Task: estimate the r²SCAN+rVV10 result for ordered PtGe$_{0.5}$Si$_{0.5}$ (Pmma) (remark: doubtful: it includes the strain energy of another functional's geometry).
Answer: E$_f$ -0.49 eV per atom

Q: What does revPBE give for γ-caesium lead bromide (remark: doubtful: it includes the strain energy of another functional's geometry)?
A: The E$_f$ is -1.34 eV per atom.

Q: What does PBE give for Hf2S (P63/mmc)?
A: The E$_f$ is -1.03 eV per atom.

Task: estimate the LDA result for ordered Zr$_{0.5}$Ti$_{0.5}$Cu (Cm) (remark: doubtful: it includes the strain energy of another functional's geometry).
Answer: E$_f$ -0.09 eV per atom

Task: estimate the LDA result for Hg6ZnSeTe6 (R3m).
Answer: E$_f$ -0.10 eV per atom

Task: estimate the LDA result for Ga$_3$Al$_2$As$_2$Sb$_3$ (Cm) (remark: doubtful: it includes the strain energy of another functional's geometry).
Answer: E$_f$ -0.24 eV per atom

Q: What does WC give for K$_2$TaBiO$_6$ (Fm-3m)?
A: The E$_f$ is -1.96 eV per atom.

Q: What does PBEsol give for CdZnSiO$_4$ (Imma)?
A: The E$_f$ is -1.84 eV per atom.

Q: What does PBEsol+D3 give for InSbSTe$_2$ (R3m) (remark: doubtful: it includes the strain energy of another functional's geometry)?
A: The E$_f$ is -0.22 eV per atom.

Q: What does MACE-MPA-0+D3(BJ) (machine-learned potential) give for a sheet of NaLiNb$_2$Br$_{12}$ (Pc) (1 layer)?
A: The E$_f$ is -1.26 eV per atom.

Task: estimate the PBE result for Cd8ZnHg3S2Se10 (P1).
Answer: E$_f$ -0.53 eV per atom

Task: estimate the PBEsol result for Cs$_6$OBrCl$_3$ (R-3c).
Answer: E$_f$ -1.76 eV per atom

Task: estimate the PBE result for In2AlP2As (Imm2).
Answer: E$_f$ -0.34 eV per atom

Task: estimate the rev-vdW-DF2 result for a sheet of MoReS$_4$ (Cm) (1 layer) (remark: doubtful: it includes the strain energy of another functional's geometry).
Answer: E$_f$ -0.66 eV per atom

Q: What does optB86b-vdW give for W$_2$MoS$_3$Se$_3$ (Cm) (remark: doubtful: it includes the strain energy of another functional's geometry)?
A: The E$_f$ is -0.79 eV per atom.

Task: estimate the r²SCAN+D3(BJ) result for Na$_4$TiSnO$_6$ (C2) (remark: doubtful: it includes the strain energy of another functional's geometry).
Answer: E$_f$ -2.33 eV per atom

Task: estimate the LDA result for a sheet of Pb$_3$Si$_2$C$_3$ (P3m1) (1 layer).
Answer: E$_f$ 0.56 eV per atom

Task: estimate the PBEsol result for Li8H6O6BrCl (Pm).
Answer: E$_f$ -1.68 eV per atom

Q: What does r2SCAN give for In$_6$Ga$_6$P$_9$SbAs$_2$ (Pm) (remark: doubtful: it includes the strain energy of another functional's geometry)?
A: The E$_f$ is -0.38 eV per atom.

Q: What does PBE give for Sr4PdPb (Pmn21)?
A: The E$_f$ is -0.45 eV per atom.

Q: What does LDA give for Cd$_3$STe$_2$ (Cm) (remark: doubtful: it includes the strain energy of another functional's geometry)?
A: The E$_f$ is -0.41 eV per atom.

Task: estimate the PBEsol result for Li$_8$Na$_4$Hg$_3$Pb (Pm-3m).
Answer: E$_f$ -0.22 eV per atom

Task: estimate the LDA result for a sheet of NbMoSe$_4$ (Cm) (1 layer) (remark: doubtful: it includes the strain energy of another functional's geometry).
Answer: E$_f$ -0.72 eV per atom

Task: estimate the PBEsol result for BaCaMo$_2$O$_8$ (I-4) (remark: doubtful).
Answer: E$_f$ -2.56 eV per atom